When a C atom (bonded to H, 2 C and Ru; one of 4 alike) of intact adsorbed (benzene)(1,3-cyclohexadiene)ruthenium on bare, unpassivated (110) RuAl (coverage 1.00 per nm²) is calculated with r2SCAN ΔSCF on r2SCAN+rVV10 geometries (remark: not checked against measurements; partly dissociated, with a bond stretched by over 18%; at best metastable, as a reacted form is lower), the core-level C 1s binding-energy shift (relative to C bonded to H, 2 C and Ru in gaseous Ru(C6H6)(chd), 1.41, 1.42 and 2.21 Å from its heavy neighbours, after adding the adsorbate-free surface's work function) is -1.31 eV, the initial-state part of the C 1s shift (relative to C bonded to H, 2 C and Ru in gaseous Ru(C6H6)(chd), 1.41, 1.42 and 2.21 Å from its heavy neighbours, after adding the adsorbate-free surface's work function) is 0.88 eV and the final-state (screening) part of the C 1s shift (relative to C bonded to H, 2 C and Ru in gaseous Ru(C6H6)(chd), 1.41, 1.42 and 2.21 Å from its heavy neighbours, after adding the adsorbate-free surface's work function) is -2.19 eV.
We ran r2SCAN with semicore states on an O atom (bonded to 2 In and 2 Zn at 2.07 to 2.29 Å) in amorphous In-Zn-O with In:Zn = 1:3 (defect-free, quenched sample 3) (remark: such values missed their lab check; a learned potential made the glass) and found that its quadrupole coupling C_Q of ¹⁷O is -2.35 MHz.
We ran r²SCAN on an In atom (bonded to 5 O; 3.65 Å from the defect) at an O vacancy holding one H (charge +1; as H on metal; the missing O was bonded to 1 In and 2 Ga; nearest metals Ga at 1.8 Å, In at 2.0 Å, Ga at 2.7 Å, Zn at 3.2 Å and In at 3.3 Å) in a-InGaZnO (In:Ga:Zn = 2:1:1) (remark: not checked against measurements; a learned potential made the glass; without the cell's charged background, about 0.2 eV higher per unit of positive charge; with the core hole its sign may differ) and found that its initial-state In 1s binding-energy shift (relative to its element's mean in the defect-free film) is 0.05 eV and its initial-state In 1s binding-energy shift (relative to the same atom without the defect) is -0.17 eV.
We ran transition-state theory on rev-vdW-DF2//r2SCAN+rVV10 on (benzene)(1,3-cyclohexadiene)ruthenium adsorbed on a full inhibitor layer of acetic acid (bound by AcOH + NH2* → C2H3O2* + NH3; 4.3 per nm²), less one molecule per cell, on amorphous Si3N4 with 4.3 NH2 and 4.3 NH per nm² (1.16 nm² cell) (remark: not checked against measurements; one patch of a glass that a learned potential made; the slab has a lower form; with estimated vibrations) and found that its Arrhenius activation energy of molecular desorption (250 °C) is 0.61 eV, its log10 of the rate constant of molecular desorption in s⁻¹ (150 °C) is 10.6, its log10 of the rate constant of molecular desorption in s⁻¹ (250 °C) is 12.0 and its log10 of the rate constant of molecular desorption in s⁻¹ (350 °C) is 13.0.